DFT results

Experiment gives CuCNS (β, R3m) an optical gap of 3.6 eV (p-type, absorption edge at 345 nm, diffuse reflectance). Calculations on β-CuCNS [#160] ((10-10) biaxial strain, ε = -1%) with WC yield a computed band gap of 2.1 eV.
With HSE06, we obtain for CoCu7 [Fm-3m] (remark: not the ground state; doubtful) a volume of 12 Å³/atom.